DFT results

We ran optB88-vdW on the point defect Hf_Ti in TiRhCu₄ (space group F4̄3m, #216) (1 in 4) and found that its DOS within ~0.4 eV of E_F is 0.623 states/eV per atom.

We ran GGA-PBEsol on In substituting for Mg in MgPtCu4 (space group F-43m) (1 in 4) and found that its DOS within ~0.4 eV of E_F is 0.370 states/eV per atom.

We ran r2SCAN+rVV10 on HfNi₂Si₂ (space group I4/mmm, #139) and found that its DOS within ~0.4 eV of E_F is 0.525 states/eV per atom.

We ran r²SCAN on the neutral point defect Ir_Ge in Ti₂Mn₂Ir₂AlGe (space group P4̄m2, #115) (32-atom cell) and found that its DOS within ~0.4 eV of E_F is 0.479 states/eV per atom, its spin polarisation in the vicinity of the Fermi level is 0.70 %, its net spin magnetization integrated over the cell is 7.676 μ_B and its maximum local spin moment is 2.671 μ_B.

When Ti₁₀Ga₃As₃ (space group P6̄2m, #189) is calculated with rMS-RPBEl, the DOS within ~0.4 eV of E_F is 0.705 states/eV per atom.

When the point defect Sc_Ti in L12 TiPd₃ (1 in 8) is calculated with r²SCAN (remark: doubtful: the k-mesh, or the interpolation on it, may be too coarse), the DOS within ~0.4 eV of E_F is 0.275 states/eV per atom.

When Ba3ScTi2O9 (space group P-3m1) is calculated with GGA-PBEsol, the DOS within ~0.4 eV of E_F is 0.552 states/eV per atom, the spin polarisation in the vicinity of the Fermi level is -14.04 %, the isotropic shear modulus μ (Hill approximation) is 91.10 GPa, the aggregate Young's modulus Y (VRH) is 228.6 GPa, the elastic tensor component C11 is 277.9 GPa and the elastic tensor component C12 is 95.56 GPa.

We ran GGA-PBEsol on the neutral point defect Ir_Ti (site 1 of 2) in Ti₅TaIr₂ (space group P4̄m2, #115) (32-atom cell) and found that its DOS within ~0.4 eV of E_F is 1.048 states/eV per atom.

We ran TASK on the point defect P_Pt in moncheite (PtTe₂) (1 in 9) (remark: doubtful) and found that its DOS within ~0.4 eV of E_F is 0.326 states/eV per atom.

We ran GGA-PBEsol on the neutral point defect Geᵢ in ScRu₂Ge₂ (space group I4/mmm, #139) (25-atom cell) and found that its DOS within ~0.4 eV of E_F is 0.519 states/eV per atom.

We ran HSE on the neutral point defect Hᵢ in ScAgGa (space group P6̄m2, #187) (36-atom cell) and found that its DOS within ~0.4 eV of E_F is 0.411 states/eV per atom.

When Zr₂Ti₅NiSi₈ (space group Pm, #6) is calculated with vdW-DF-cx, the DOS within ~0.4 eV of E_F is 0.549 states/eV per atom.

We ran r2SCAN-L on SnGe₅ (space group Pmm2, #25) and found that its DOS within ~0.4 eV of E_F is 0.045 states/eV per atom.

We ran r²SCAN on the neutral point defect Hf_Nb in Hf₃TiNbN₅ (space group R3m, #160) (40-atom cell) and found that its DOS within ~0.4 eV of E_F is 0.330 states/eV per atom.

We ran LDA+U on LaSn₂O₆ (space group I4̄2m, #121) and found that its DOS within ~0.4 eV of E_F is 0.718 states/eV per atom.

When the neutral point defect V_Sc in CaScCu₂Ge₂ (space group P3̄m1, #164) (24-atom cell) is calculated with GGA-PBEsol, the DOS within ~0.4 eV of E_F is 0.357 states/eV per atom.